DFT results

Task: estimate the r2SCAN+rVV10 result for C7PSr2 [#2] (wavelength: 633, thickness: 10).
Answer: least plasma energy over polarisations 0.45 eV, ratio of the second-greatest to the greatest of the three principal plasma energies 0.96, width of the clear window above the lowest plasmon 0.00 eV, reflectance at 633 nm 10 %, plasmonic quality −ε1/ε2 at 633 nm 0.00 and lightness L* 43

Q: What does hybrid DFT (HSE06) give for Ga4AlN5 [Imm2]?
A: The net moment is 0.0 μB/atom.